DFT results

At the AIREBO (force field) level, C in Fd-3m (-1.2% biaxial strain in the (110) plane) shows an energy relative to the unstrained cell of 7.190 meV/atom and a mean in-plane stress, positive in tension of -17.59 GPa. According to DFT-HSE06, trigonal Cd3S5SeZn3 in P3m1 has a computed smallest direct gap of 2.268 eV.